Calculated properties

When LaBi2O4Br [P4/mmm] (on the lattice of YBi2O4Br) is calculated with HSE06, the calculated band-gap energy is 2.12 eV.

When BaHSI [P63mc] is calculated with MS0, the calculated band-gap energy is 4.47 eV.